Crystal, Space group, Case, Functional, Work function [eV]
(010) Zr2TiN surface, #71, t_film = 8.1 Å, r²SCAN+SOC, 3.26